{"compound": "Hf2PdN", "space_group": "R-3m", "method": "r²SCAN", "remark": "doubtful: two programs disagree under PBEsol", "formation energy [eV/atom]": -1.17}
{"compound": "Mg3AgZn2", "space_group": "P4/mmm", "method": "HSE06", "remark": "doubtful: it includes the strain energy of another functional's geometry", "formation energy [eV/atom]": -0.11}
{"compound": "In3Ga2Al2P7", "space_group": "R3m", "method": "MS2", "remark": "doubtful: it includes the strain energy of another functional's geometry", "formation energy [eV/atom]": -0.40}
{"compound": "YScAs2O8", "space_group": "I-4m2", "method": "HSE06", "formation energy [eV/atom]": -2.43}
{"compound": "ZrMo3S6Te2", "space_group": "P3m1", "method": "HSE06+D3(BJ)", "formation energy [eV/atom]": -0.95}
{"compound": "TaZrS3Te", "space_group": "P3m1", "method": "r2SCAN-L", "remark": "doubtful: it includes the strain energy of another functional's geometry", "formation energy [eV/atom]": -1.14}
{"compound": "MoTa2V3C3", "space_group": "P3m1", "method": "optPBE-vdW", "formation energy [eV/atom]": -0.48}
{"compound": "Ba2MgTeO6", "space_group": "Fm-3m", "method": "PBEsol", "formation energy [eV/atom]": -2.43}
{"compound": "SrCa2PbSe4", "space_group": "P2/m", "method": "AM05", "formation energy [eV/atom]": -1.63}
{"compound": "Ti7NbC4", "space_group": "R3m", "method": "PBEsol", "formation energy [eV/atom]": -0.70}
{"compound": "Ba2SrPbPt2O6", "space_group": "Cm", "method": "r²SCAN", "formation energy [eV/atom]": -1.88}
{"compound": "MgGa2PbN4", "space_group": "I-42m", "method": "PET-OMAD-S+D3(BJ) (machine-learned potential)", "formation energy [eV/atom]": -0.32}
{"compound": "ZrRuGa", "space_group": "P-62m", "method": "r²SCAN", "formation energy [eV/atom]": -0.71}
{"compound": "TaZr2C3", "space_group": "P4/nmm", "method": "MS-PBEl", "remark": "doubtful: it includes the strain energy of another functional's geometry", "formation energy [eV/atom]": -0.80}
{"compound": "InScGaAl2N5", "space_group": "Cm", "method": "r²SCAN", "formation energy [eV/atom]": -1.11}
{"compound": "TaMn4Rh", "space_group": "F-43m", "method": "PBEsol", "formation energy [eV/atom]": -0.20}
{"compound": "Cd4Hg2Se4TeS", "space_group": "Cm", "method": "PET-OMAD-S (machine-learned potential)", "formation energy [eV/atom]": -0.41}
{"compound": "PdIrGe2", "space_group": "Pmc21", "method": "PBEsol", "formation energy [eV/atom]": -0.45}
{"compound": "BaInP", "space_group": "P3m1", "method": "BLYP+D3", "formation energy [eV/atom]": -0.93}
{"compound": "silver zinc tin sulfide", "space_group": "I-42m", "method": "PBEsol", "formation energy [eV/atom]": -0.38}
{"compound": "ScAuO3", "space_group": "Cmmm", "method": "MS2", "remark": "doubtful: it includes the strain energy of another functional's geometry", "formation energy [eV/atom]": -1.76}
{"compound": "ZrAgIn2", "space_group": "P4/mmm", "method": "LDA", "formation energy [eV/atom]": -0.33}
{"compound": "Ca2MgAl2Se6", "space_group": "P1", "method": "optPBE-vdW", "formation energy [eV/atom]": -1.29}
{"compound": "Zn3MoN4", "space_group": "Pmn21", "method": "r²SCAN", "formation energy [eV/atom]": -0.36}